First-principles data

## glassy SiO2, one CO molecule, solute at rest in its lowest-energy site in one amorphous cell, centred 3.07 Å from the nearest atom of the solute-free host, minimum solute–host separation r(C–O) = 3.04 Å
r²SCAN+rVV10 results
remark: a learned potential made the glass
net Bader charge on the molecule: 0.00 e
internuclear distance of the molecule's bond: 1.136 Å
max. glass-atom displacement: 0.03 Å
glass deformation energy E_def: 0.00 eV

## porous organosilicate glass (SiCOH) with two methyl groups to three Si (modelled as Si27C18O45H54), one Cl2 molecule, at one cell's lowest site, centred 2.94 Å from the nearest atom of the undisturbed glass, closest contact Cl to O 2.80 Å, at rest
r²SCAN+rVV10 results
remark: the glass is a bond-switching model; for the intact gas, which may also react with the glass
net Bader charge on the molecule: -0.02 e
internuclear distance of the molecule's bond: 1.995 Å
max. glass-atom displacement: 0.27 Å
glass deformation energy E_def: 0.02 eV

## organosilicate glass (SiCOH) with 25% of the bridging O atoms replaced by CH2 (Si32C16O48H32 supercell), one CO2 molecule, at one cell's bottleneck, in a ring of 8 Si and 8 O atoms, centred 2.13 Å from the nearest atom of the undisturbed glass, closest contact O to H 2.10 Å, at the transition state
r²SCAN+rVV10 results
remark: the glass is a bond-switching model
net Bader charge on the molecule: -0.04 e
largest bond distance within the molecule: 1.170 Å
max. glass-atom displacement: 0.62 Å
glass deformation energy E_def: 0.16 eV